Crystal & Space group & Functional & Mixing energy relative to SiS$_{2}$ and SiSe$_{2}$ in the I$\bar{4}$2d structure [meV/atom] \\
\hline
SiSeS & I212121 & PET-OMat-S (machine-learned potential) & 6.530 \\